Calculated properties

| compound | system | method | remark | s-like net spin within the atom's PAW radius [electrons] | p component of the local spin magnetization in the PAW sphere [electrons] | local d spin magnetization in the PAW sphere [electrons] |
|---|---|---|---|---|---|---|
| low-density amorphous InGaZnO4 (5.24 g/cm³) | Ga atom (neighbours O at 1.80, 1.81, 1.87 and 1.91 Å; nearest metal Zn at 2.81 Å; 4.84 Å from the defect) at an O vacancy holding one H (charge 0; as H on metal; the missing O was bonded to 1 In, 1 Ga and 1 Zn; nearest metals Zn at 2.1 Å, Ga at 2.2 Å, In at 2.3 Å, Zn at 2.8 Å and In at 3.0 Å) | LAK on r²SCAN geometries | a learned potential made the glass; this form is never the stable one in HSE06 | 0.003 | 0.004 | 0.001 |